Computed values

IrSiTe [P2_1/c]
functional: PET-MAD-S 1.6 (machine-learned potential)
formation energy per atom: -0.56 eV atom⁻¹

BaAg4Sb2 [R-3m]
functional: MACE-MPA-0 (machine-learned potential)
formation energy per atom: -0.32 eV atom⁻¹

Ni2PdSn [Cmcm]
functional: hybrid DFT (HSE06)
remark: doubtful: it includes the strain energy of another functional's geometry
formation energy per atom: -0.29 eV atom⁻¹

Ti3TaNb2Mo3Al3 [Cmm2]
functional: optB88-vdW
remark: doubtful: it includes the strain energy of another functional's geometry
formation energy per atom: -0.28 eV atom⁻¹

CaMgPd2Al2 [P-3m1]
functional: PET-OMAD-S (machine-learned potential)
formation energy per atom: -0.65 eV atom⁻¹

Ag2ZnSiO4 [I-42m]
functional: MACE-MPA-0 (machine-learned potential)
formation energy per atom: -1.52 eV atom⁻¹

Sc3AuGa3Si2 [P-62m]
functional: DFT (r2SCAN)
formation energy per atom: -0.65 eV atom⁻¹

Hg7S2Se2Te3 [C2/m]
functional: MACE-MPA-0 (machine-learned potential)
formation energy per atom: -0.03 eV atom⁻¹

ordered La2Se1.5S1.5 [Pmc2_1]
functional: DFT (PBEsol)
formation energy per atom: -2.14 eV atom⁻¹

HfAuCuZn [F-43m]
functional: hybrid DFT (HSE06)
formation energy per atom: -0.33 eV atom⁻¹

ordered Ba0.5Ca0.5AuAs0.75P0.25 [Cm]
functional: vdW-DF-C09
remark: doubtful: it includes the strain energy of another functional's geometry
formation energy per atom: -0.92 eV atom⁻¹

BaCu2P4 [I4/mmm]
functional: hybrid DFT (HSE06)
remark: doubtful: it includes the strain energy of another functional's geometry
formation energy per atom: -0.49 eV atom⁻¹

PbSnS2 [P63mc]
functional: MS2
remark: doubtful: it includes the strain energy of another functional's geometry
formation energy per atom: -0.33 eV atom⁻¹

Ca3In2O6 [I4/mmm]
functional: MACE-MPA-0 (machine-learned potential)
formation energy per atom: -2.27 eV atom⁻¹

Co4Ti3Ni [Im-3m]
functional: DFT (PBEsol)
formation energy per atom: -0.34 eV atom⁻¹

SrCu3Zn2 [P6/mmm]
functional: r2SCAN+rVV10
remark: doubtful: it includes the strain energy of another functional's geometry
formation energy per atom: -0.13 eV atom⁻¹

BaCu2Al [P6_3/mmc]
functional: MS0
formation energy per atom: -0.23 eV atom⁻¹

AgAuGe2Se2S4 [Cm]
functional: r2SCAN+D3(BJ)
formation energy per atom: -0.24 eV atom⁻¹

Mg2Zn3CdS2Se4 [P1]
functional: PET-OMat-S+D3(BJ) (machine-learned potential)
formation energy per atom: -0.90 eV atom⁻¹

ordered LaIn0.5Ga0.5O3 [R-3]
functional: MACE-MPA-0 (machine-learned potential)
formation energy per atom: -2.73 eV atom⁻¹

AgGaSSe [R3m]
functional: vdW-DF-cx
remark: doubtful: it includes the strain energy of another functional's geometry
formation energy per atom: -0.05 eV atom⁻¹

BaLaPd2As2 [P-3m1]
functional: hybrid DFT (HSE06)
remark: doubtful: it includes the strain energy of another functional's geometry
formation energy per atom: -1.33 eV atom⁻¹

ZrRuIrAl [F-43m]
functional: DFT (r2SCAN)
formation energy per atom: -0.98 eV atom⁻¹

Al3BP4 [P-4m2]
functional: MACE-MPA-0 (machine-learned potential)
formation energy per atom: -0.40 eV atom⁻¹